First-principles data

With r2SCAN, we obtain for Au₂CuF₆ (C2/c) a principal component of the electric field gradient at the gold site of -25.2 ×10²¹ V/m² and a quadrupole asymmetry parameter for gold of 0.76.
With r²SCAN with spin–orbit coupling, we obtain for Pt₂MnTi (P4/mmm) an orbital moment per Ti atom (M ∥ c) of -0.012 μB, an orbital moment per Mn atom (M ∥ c) of 0.028 μB, an orbital moment per Pt atom (M ∥ c) of 0.032 μB, a Ti orbital moment for magnetization along the a axis of -0.030 μB, a Mn orbital moment for magnetization along the a axis of 0.016 μB and a Pt orbital moment for magnetization along the a axis of 0.030 μB.
With r²SCAN with spin–orbit coupling, we obtain for Zr4MnPd (P4/mcc) an orbital moment per Mn atom (M ∥ c) of 0.000 μB and a Mn orbital moment for magnetization along the a axis of -0.006 μB.
Calculations on PdRh₆Co (C2/m) with r²SCAN with spin–orbit coupling yield a cobalt orbital moment m_orb for the [0.38 0 1] spin direction of 0.091 μB and a cobalt orbital moment m_orb for the [1 0 0.03] spin direction of 0.088 μB.